Simulation summary

Formula; Method; Remark; Result
P-4m2 AlInP2(100) [zincblende (110)] on P-4m2 AlGaAs2(100) [zincblende (110)]; r2SCAN+rVV10; not checked against measurements; "VBO (AlInP2 − AlGaAs2) -0.36 eV; CBO (AlInP2 − AlGaAs2) 0.07 eV"
film of Zr3GeO8(101) on trigonal Si3N4(10-10); r2SCAN+rVV10 with HSE06 band edges; -; "VBO (Zr3GeO8 − Si3N4) -1.77 eV; CBO (Zr3GeO8 − Si3N4) -2.19 eV"
TbZn(111)/SiO2(101) (I-42d); r2SCAN+rVV10; -; minimum distance across the interface d_min 2.12 angstrom
film of TiO2(112) (I4_1/amd) on KF(100); r2SCAN+rVV10 with HSE06 band edges; -; "VBO (TiO2 − KF) 0.06 eV; CBO (TiO2 − KF) -4.75 eV"